formula, space group, case, functional, remark, result, expt.
V5CoPb2, "P-4m2, No. 115", -, r2SCAN-L, "doubtful: the average over energy may be far from the value at the Fermi level itself, and can even change the other way", density of electronic states g(E) within roughly 0.2 eV on either side of the Fermi level 0.918 states/eV per atom, -
CoPd3Sn4, "P-3m1, No. 164", -, r2SCAN+rVV10, -, density of electronic states g(E) within roughly 0.2 eV on either side of the Fermi level 0.474 states/eV per atom, -
In5Sn2, "C2/m, No. 12", [100] axis strained uniaxially by +1.5%, r²SCAN, doubtful, density of electronic states g(E) within roughly 0.2 eV on either side of the Fermi level 0.444 states/eV per atom, -
Ti5In2Sn, "I4/mmm, No. 139", -, MS2, -, density of electronic states g(E) within roughly 0.2 eV on either side of the Fermi level 0.996 states/eV per atom, -
Ni5Ag3, Cmmm, -, HSE, -, density of electronic states g(E) within roughly 0.2 eV on either side of the Fermi level 0.299 states/eV per atom; degree of spin polarisation around EF -17.14 %; largest on-site spin moment 1.033 Bohr magnetons, -
Pd3Co, "P63/mmc, No. 194", -, PBEsol+SOC, -, density of electronic states g(E) within roughly 0.2 eV on either side of the Fermi level 1.420 states/eV per atom; largest on-site spin moment 2.102 Bohr magnetons; largest magnitude of the atomic orbital moment μL 0.127 Bohr magnetons, "Pd3Co (phase not stated): ordered moment 2 μB (for Co, neutron diffraction)"
ordered Hf2.5Ti0.5Rh2, "P4/mmm, No. 123", -, r2SCAN-L, -, density of electronic states g(E) within roughly 0.2 eV on either side of the Fermi level 0.819 states/eV per atom, -
Zr2MnZn, "P4/mmm, No. 123", under an applied pressure of 2.5 GPa, HSE, -, density of electronic states g(E) within roughly 0.2 eV on either side of the Fermi level 0.615 states/eV per atom; Fermi velocity averaged over the Fermi surface 3.656 10⁵ m/s, -
SrWF6, "Fm-3m, No. 225", initial space group I4/m, GGA-PBEsol, "doubtful: the average over energy may be far from the value at the Fermi level itself, and can even change the other way", density of electronic states g(E) within roughly 0.2 eV on either side of the Fermi level 1.905 states/eV per atom, -
Fe7Co, "Fm-3m, No. 225", -, OFR2, -, density of electronic states g(E) within roughly 0.2 eV on either side of the Fermi level 1.118 states/eV per atom; degree of spin polarisation around EF -75.05 %; largest on-site spin moment 2.658 Bohr magnetons, -
MgLa2, "I4/mmm, No. 139", under an applied pressure of 6 GPa, r²SCAN, -, density of electronic states g(E) within roughly 0.2 eV on either side of the Fermi level 0.899 states/eV per atom; Fermi velocity averaged over the Fermi surface 4.258 10⁵ m/s, -
SrPdAl, "P-62m, No. 189", at the lattice parameters of SrPdIn, MS0, -, density of electronic states g(E) within roughly 0.2 eV on either side of the Fermi level 0.557 states/eV per atom, -
CuCo4, "I4/m, No. 87", -, GGA-PBEsol, doubtful, density of electronic states g(E) within roughly 0.2 eV on either side of the Fermi level 0.925 states/eV per atom; degree of spin polarisation around EF -64.60 %, -
ScPtCuAl, "F-43m, No. 216", -, HSE, -, density of electronic states g(E) within roughly 0.2 eV on either side of the Fermi level 0.381 states/eV per atom; Fermi velocity averaged over the Fermi surface 6.883 10⁵ m/s; isotropic shear modulus μ (Hill approximation) 39.16 GPa; VRH Young's modulus 107.4 GPa; single-crystal elastic constant C11 175.8 GPa; single-crystal elastic constant C12 120.5 GPa, -
CoRuCuAl2, "P4mm, No. 99", under +1.8% shear between [001] and [100], SCAN+rVV10, -, density of electronic states g(E) within roughly 0.2 eV on either side of the Fermi level 0.655 states/eV per atom, -
Nb3Ni2, "P63/mmc, No. 194", under +1.12% shear between [11-20] and [0001], r2SCAN+rVV10, -, density of electronic states g(E) within roughly 0.2 eV on either side of the Fermi level 1.097 states/eV per atom; strain-induced change in total energy 0.488 meV per atom; shearing stress (τ) 0.842 GPa, -
Pb2IrO4, I4/mmm, -, DFT-LDA, -, density of electronic states g(E) within roughly 0.2 eV on either side of the Fermi level 0.544 states/eV per atom, -
Ir3Co, I4/mmm, +1% uniaxial strain along [001], GGA-PBEsol, -, density of electronic states g(E) within roughly 0.2 eV on either side of the Fermi level 1.210 states/eV per atom; Fermi velocity averaged over the Fermi surface 4.272 10⁵ m/s; degree of spin polarisation around EF 1.09 %; largest on-site spin moment 0.990 Bohr magnetons; orbital part of the moment on the most strongly magnetic element 0.006 Bohr magnetons; strain-induced change in total energy 1.680 meV per atom, -
Sr2PtCu, P63/mmc, -1.5% biaxial strain in the (0001) plane, r²SCAN, -, density of electronic states g(E) within roughly 0.2 eV on either side of the Fermi level 0.676 states/eV per atom; strain-induced change in total energy 4.771 meV per atom; mean in-plane normal stress in the tension-positive convention -1.594 GPa, -
ordered PbGe0.75Sn0.25, "Cmm2, No. 35", (100) plane strained biaxially by +1%, r²SCAN, -, density of electronic states g(E) within roughly 0.2 eV on either side of the Fermi level 0.261 states/eV per atom; mean in-plane normal stress in the tension-positive convention 0.570 GPa, -
Y4AlS3, "I4/mmm, No. 139", at the lattice parameters of Y4InS3, vdW-DF3-opt1, -, density of electronic states g(E) within roughly 0.2 eV on either side of the Fermi level 0.297 states/eV per atom, -
NbB2, "P6/mmm, No. 191", at the lattice parameters of WB2, HSE, -, density of electronic states g(E) within roughly 0.2 eV on either side of the Fermi level 0.286 states/eV per atom; Fermi velocity averaged over the Fermi surface 10.13 10⁵ m/s; isotropic shear modulus μ (Hill approximation) 235.6 GPa; VRH Young's modulus 583.1 GPa; single-crystal elastic constant C11 755.5 GPa; single-crystal elastic constant C12 144.4 GPa, "unstrained NbB2 (ε, AlB2 type, P6/mmm): Young's modulus 637 GPa"
In4Bi, "P-3m1, No. 164", -, TM, -, density of electronic states g(E) within roughly 0.2 eV on either side of the Fermi level 0.435 states/eV per atom, -
Mg3Zr4Al, "P4/mmm, No. 123", -, rVV10, -, density of electronic states g(E) within roughly 0.2 eV on either side of the Fermi level 0.782 states/eV per atom, -
Heusler MnCo2Sn, -, -, OFR2, -, density of electronic states g(E) within roughly 0.2 eV on either side of the Fermi level 0.337 states/eV per atom; Fermi velocity averaged over the Fermi surface 5.322 10⁵ m/s; degree of spin polarisation around EF 75.49 %; largest on-site spin moment 3.223 Bohr magnetons, "ordered moment 4 μB (L2_1, for Mn)"
Mg2TaS3, "P-3m1, No. 164", -, GGA-PBEsol, -, density of electronic states g(E) within roughly 0.2 eV on either side of the Fermi level 0.260 states/eV per atom; isotropic shear modulus μ (Hill approximation) 56.79 GPa; VRH Young's modulus 144.9 GPa; single-crystal elastic constant C11 179.2 GPa; single-crystal elastic constant C12 59.96 GPa; single-crystal elastic constant C13 81.88 GPa, -
ordered W0.6Mo0.4, "Fmmm, No. 69", -, DFT-LDA, -, density of electronic states g(E) within roughly 0.2 eV on either side of the Fermi level 0.535 states/eV per atom, -
MnCu4Al5, "P4/mmm, No. 123", (100) plane strained biaxially by -1.5%, GGA-PBEsol, doubtful, density of electronic states g(E) within roughly 0.2 eV on either side of the Fermi level 0.350 states/eV per atom; strain-induced change in total energy 2.942 meV per atom, -
Au5Al2, "I4/mmm, No. 139", under an applied pressure of 2.5 GPa, MN12-L, -, density of electronic states g(E) within roughly 0.2 eV on either side of the Fermi level 0.260 states/eV per atom, -
HfZrZn2Ga4, I4/mmm, +0.5% biaxial strain in the (110) plane, DFT-LDA, -, density of electronic states g(E) within roughly 0.2 eV on either side of the Fermi level 0.281 states/eV per atom, -
Zr2PdLi3Al2, "P3m1, No. 156", -, HSEsol, -, density of electronic states g(E) within roughly 0.2 eV on either side of the Fermi level 0.471 states/eV per atom, -
CoAg4Cu3, "P3m1, No. 156", (10-10) plane strained biaxially by +0.75%, DFT-LDA, -, density of electronic states g(E) within roughly 0.2 eV on either side of the Fermi level 0.554 states/eV per atom; degree of spin polarisation around EF -46.40 %; largest on-site spin moment 1.734 Bohr magnetons, -